DFT results

crystal & space group & case & theory & remark & result \\
\hline
TiCuIn(1 1 0) surface & Cmcm & top layer In, then Cu & DFT (r2SCAN) & - & work function 4.36 eV \\
CaN$_{2}$F$_{2}$(0 0 1) surface & C2/m & top layer F, then Ca, from the bulk band edges & hybrid DFT (HSE06) & - & electron affinity 1.85 eV \\
InMoO$_{4}$(0001) surface & P-3m1 & top layer a half layer of In, then O, from the bulk band edges & hybrid DFT (HSE06) & - & electron affinity 3.45 eV \\
Ru$_{2}$Ge$_{3}$(1 1 0) surface & Pbcn & top layer Ge, then Ge and Ge, from the bulk band edges & DFT (r2SCAN) & - & ionization energy 4.52 eV \\
4H-silicon carbide & - & pair made of a Mg-for-Si substitution and a vacancy on the C sublattice & hybrid DFT (HSE06) & - & binding energy (positive if they attract) (Fermi level at the valence band's top) 1.53 eV; binding energy (positive if they attract) (Fermi level at mid-gap) 3.36 eV; binding energy (positive if they attract) (Fermi level at the conduction band's bottom) 0.84 eV; binding energy (positive if they attract) (between neutral defects) 4.93 eV \\
polar orthorhombic hafnium oxide & - & Mn$_\text{i}$ migration, triply positive, unpaired electrons: 4 & hybrid DFT (HSE06) & r2SCAN's barrier changed by +0.44 eV from the smaller supercell to the larger, so it may not be converged in the cell's size & migration barrier (along [0 0 1]) 2.36 eV \\
Ga$_{2}$AlVO$_{6}$(1 1 0) surface & C2/c & top layer O, then V & r2SCAN+U & - & moment within spheres of topmost atoms (V) 1.37 μB \\
Bi$_{2}$In$_{4}$S$_{9}$ & P-3c1 & S on the Bi site, in the growth environment that most promotes this defect & r2SCAN with HSE06 band edges & - & formation energy with Fermi level at valence band top (charge +1) 0.98 eV; formation energy with Fermi level at valence band top (charge 0) 1.65 eV; formation energy with Fermi level at valence band top (charge -1) 2.37 eV; formation energy with Fermi level at valence band top (charge -2) 3.83 eV; formation energy with Fermi level at valence band top (charge -3) 5.07 eV \\